Zn<sub>3</sub>Sr<sub>2</sub>O<sub>5</sub> (Immm, #71) | DFT (r2SCAN) | strongest infrared line 196 cm-1 | strongest infrared line's intensity 1667 km/mol | total infrared intensity 5889 km/mol | highest polar longitudinal frequency 648 cm-1